DFT results

r2SCAN+rVV10 + spin-orbit coupling run on Cu on W's site in free-standing monolayer 2H-WS2 (remark: such values missed their lab check) finished: donor level (1+/0) above E_v = 0.00 eV, donor level (1+/0) below E_c = 1.71 eV, (+1/0) charge transition level relative to the vacuum level = -5.72 eV, acceptor level (0/1−) above E_v = 1.01 eV, acceptor level (0/1−) below E_c = 0.70 eV, (0/-1) charge transition level relative to the vacuum level = -4.71 eV
DD-RSH-CAM run on anatase (titanium dioxide), gold interstitial defect (remark: a lower state may be missing; spin-orbit coupling matters here, and is left out; less sure for a partly filled d or f shell; this method missed its lab check) finished: transition level (3+/1+) above E_v = 3.08 eV, transition level (3+/1+) below E_c = 1.58 eV
rev-vdW-DF2 run on Fe interstitial within a freestanding 1T-SnS2 monolayer (remark: the same atoms are lower as another defect; such values missed their lab check) finished: donor level (1+/0) above E_v = 0.77 eV, donor level (1+/0) below E_c = 0.71 eV, (+1/0) charge transition level relative to the vacuum level = -6.17 eV
DFT (r2SCAN) run on α-gallium nitride, nitrogen self-interstitial, total magnetization (μB): 1 for q = 0, 0 for q = -1 (remark: this method missed its lab check) finished: acceptor level (0/1−) above E_v = 2.05 eV, acceptor level (0/1−) below E_c = 0.31 eV
r2SCAN with HSE06 band edges run on 4H-SiC [P63mc], Ru on C's site, on the 2a site with 4 Si neighbours at a mean 1.89 Å (remark: less sure for a partly filled d or f shell; a charge may not be stable; an unsure finite-size correction; the host's gap may be too narrow) finished: triple donor level (3+/2+) above E_v = 0.09 eV, triple donor level (3+/2+) below E_c = 3.05 eV
HSE06 + a hydrogenic model with r2SCAN's band mass run on wurtzite CdSe [P63mc], interstitial Zn (remark: a lower state may be missing; spin-orbit coupling matters here, and is left out; this method missed its lab check) finished: donor level (1+/0) above E_v = 1.57 eV, donor level (1+/0) below E_c = 0.02 eV
hybrid DFT (HSE06) run on beta-silicon nitride, iridium dopant on a silicon site, total magnetization (μB): 0 for q = +1, 1 for q = 0 finished: donor level (1+/0) above E_v = 1.60 eV, donor level (1+/0) below E_c = 4.16 eV
HISS run on wurtzite aluminum nitride, nitrogen-on-aluminum antisite defect, N↑ − N↓ equivalent to 2 μB at q = -2 and 1 μB at q = -3, higher-lying local minimum at q = -3 (remark: this method missed its lab check) finished: triple acceptor level (2−/3−) above E_v = 4.62 eV, triple acceptor level (2−/3−) below E_c = 2.00 eV
dielectric-dependent range-separated hybrid r2SCAN run on isolated F adatom on an unsupported 1T-PtSe2 monolayer (remark: such values missed their lab check) finished: donor level (1+/0) above E_v = 0.82 eV, donor level (1+/0) below E_c = 1.65 eV, (+1/0) charge transition level relative to the vacuum level = -5.62 eV, acceptor level (0/1−) above E_v = 1.51 eV, acceptor level (0/1−) below E_c = 0.96 eV, (0/-1) charge transition level relative to the vacuum level = -4.93 eV
DD-RSH-CAM run on 2H-tungsten diselenide, platinum dopant on a tungsten site (remark: spin-orbit coupling matters here, and is left out; less sure for a partly filled d or f shell; a charge may not be stable) finished: double acceptor level (1−/2−) above E_v = 1.40 eV, double acceptor level (1−/2−) below E_c = 0.11 eV
hybrid DFT (HSE06) run on zinc blende gallium arsenide [F-43m], silver dopant on a gallium site (remark: spin-orbit coupling matters here, and is left out; may be too deep; less sure for a partly filled d or f shell) finished: acceptor level (0/1−) above E_v = 0.31 eV, acceptor level (0/1−) below E_c = 1.04 eV, double acceptor level (1−/2−) above E_v = 0.72 eV, double acceptor level (1−/2−) below E_c = 0.63 eV [experiment: GaAs (F-43m): defect level above the valence band = 0.238 eV (single crystal, for Ag, acceptor), defect level above the valence band = 0.238 eV (for Ag, acceptor, second of two levels)]
G₀W₀@r2SCAN + r2SCAN relaxation energies run on periclase (magnesium oxide), platinum interstitial defect (remark: a lower state may be missing; spin-orbit coupling matters here, and is left out; less sure for a partly filled d or f shell; an unsure finite-size correction; the host's gap may be too narrow; not converged with the cell's size; not checked against measurements) finished: double donor level (2+/1+) above E_v = 3.01 eV
DD-RSH-CAM run on GaAl7N8 [Cm], Zr on Al's site, an ordered alloy, on the 4b site with 4 N neighbours at a mean 1.89 Å (remark: less sure for a partly filled d or f shell; a lower state may be missing; this method missed its lab check) finished: donor level (1+/0) above E_v = 5.10 eV, donor level (1+/0) below E_c = 0.89 eV
DFT (r2SCAN) run on monoclinic HfO2 [P21/c], Ti on Hf's site next to interstitial F, in its lowest form at each charge (remark: not checked against measurements) finished: double acceptor level (1−/2−) above E_v = 3.49 eV, pressure dependence of the (-1/-2) level above E_V, d(E_T − E_V)/dP = 25 meV/GPa, ∂(E_CBM − ε(-1/-2))/∂P = -20 meV/GPa
G₀W₀@r2SCAN + r2SCAN relaxation energies run on CuAu-ordered Ga0.5Al0.5As, zirconium dopant on a gallium site, atomically ordered alloy (remark: less sure for a partly filled d or f shell; not converged with the cell's size; not checked against measurements) finished: donor level (1+/0) above E_v = 1.40 eV
hybrid DFT (HSE06) run on monoclinic ZrO2 [P21/c], S on O's site, on the O site with 3 Zr neighbours at a mean 2.09 Å, net spin 1 μB at charge +3 and 0 μB at charge +2, in a metastable form at charge +2 (remark: it has rearranged away from the named sites; one charge is never the lowest (negative U)) finished: triple donor level (3+/2+) above E_v = 1.07 eV, triple donor level (3+/2+) below E_c = 4.22 eV